Simulation summary

| compound | system | method | result |
|---|---|---|---|
| gaseous PtMe3 | name: trimethylplatinum | ωB97M-V//ωB97X-D3(BJ) | proportion of Pt 5d character in the extra electron's orbital in the optimised anion structure 55 %; proportion of C 2p character in the extra electron's orbital in the optimised anion structure 27 %; proportion of Pt 6s character in the extra electron's orbital in the optimised anion structure 12 %; root-mean-square radius of the excess electron's orbital at the optimized anion geometry 1.6 Å |
| gaseous PtO(OH)2 | name: dihydroxooxoplatinum | ωB97M-V//ωB97X-D3(BJ) | proportion of Pt 5d character in the extra electron's orbital in the optimised anion structure 40 %; proportion of O 2p character in the extra electron's orbital in the optimised anion structure 31 %; proportion of Pt 6s character in the extra electron's orbital in the optimised anion structure 24 %; root-mean-square radius of the excess electron's orbital at the optimized anion geometry 1.6 Å |
| gaseous PtI | name: platinum monoiodide | ωB97M-V//ωB97X-D3(BJ) | proportion of Pt 5d character in the extra electron's orbital in the optimised anion structure 60 %; proportion of Pt 6s character in the extra electron's orbital in the optimised anion structure 34 %; proportion of I 5p character in the extra electron's orbital in the optimised anion structure 6 %; root-mean-square radius of the excess electron's orbital at the optimized anion geometry 1.5 Å |